{"formula": "triclinic Ba4GaSn", "sg": "P-1", "xc": "r2SCAN", "stiffness matrix element C44 [GPa]": 9.6, "stiffness matrix element C55 [GPa]": 9.9, "stiffness matrix element C66 [GPa]": 9.3, "stiffness matrix element C14 [GPa]": 1.5, "stiffness matrix element C15 [GPa]": -3.7, "stiffness matrix element C16 [GPa]": -2.6}